Calculated properties

(benzene)(1,3-cyclohexadiene)ruthenium adsorbed on TiN(111), with a full layer of O in the places of the next N, not dissociated, surface concentration 1.08E14 cm-2
functional: r²SCAN+rVV10
remark: an idealized termination; a bond of the surface opens
adsorbate charge state from Bader charge analysis (net charge, electron gain negative): 0.29 e
adsorption-induced work function change: -3.40 eV

cyclo[CCHCHCHCH] adsorbed on N-terminated ε-TaN(10-11)
functional: rev-vdW-DF2
sum of net atomic Bader charges over the adsorbate: -0.90 e
ΔΦ upon adsorption (1 adsorbate per 1.12 nm²): -0.30 eV
upper end of the adsorbate's harmonic vibrational spectrum: 3154 1/cm

CHCHCHO adsorbed on Cu(111)
functional: rev-vdW-DF2
sum of net atomic Bader charges over the adsorbate: -0.66 e
ΔΦ upon adsorption (1 adsorbate per 0.9 nm²): -0.61 eV
upper end of the adsorbate's harmonic vibrational spectrum: 3029 1/cm

BC on Al/Rh-terminated RhAl(110)
functional: rev-vdW-DF2
sum of net atomic Bader charges over the adsorbate: -1.43 e
ΔΦ upon adsorption (1 adsorbate per 1.01 nm²): 0.14 eV
upper end of the adsorbate's harmonic vibrational spectrum: 1274 1/cm

SiMe3(NEt2) adsorbed on amorphous Al2O3 with 7.2 OH per nm², not dissociated, surface concentration 0.90E14 cm-2
functional: r²SCAN+rVV10
remark: one small patch, and a learned potential made the glass; the surface is metastable, as it has a lower form
adsorbate charge state from Bader charge analysis (net charge, electron gain negative): 0.07 e
ΔE_vac on adsorption: -0.40 eV

trifluoroacetylacetone (enol) adsorbed on α-cristobalite SiO2(101) with 4.9 single silanols per nm², not dissociated, surface concentration 0.61E14 cm-2
functional: r²SCAN+rVV10
adsorbate charge state from Bader charge analysis (net charge, electron gain negative): 0.03 e
ΔE_vac on adsorption: -0.31 eV

Al(CH3CH(CH2)CH3)(Me-amd) adsorbed on Al-terminated θ-CuAl2(001), Me-amd: N,N'-dimethylacetamidinate
functional: rev-vdW-DF2
sum of net atomic Bader charges over the adsorbate: -1.11 e
ΔΦ upon adsorption (1 adsorbate per 1.83 nm²): -0.41 eV
upper end of the adsorbate's harmonic vibrational spectrum: 3007 1/cm

incoming F atom adsorbed on Ir(211) with 11.0 O per nm² already on the surface, simulation cell of 1.09 nm² in the surface plane
functional: rev-vdW-DF2
remark: the search may have missed a lower arrangement of the layer
sum of net atomic Bader charges over the adsorbate: -0.55 e
work function change upon adsorption, ΔΦ: 0.23 eV
upper end of the adsorbate's harmonic vibrational spectrum: 367 1/cm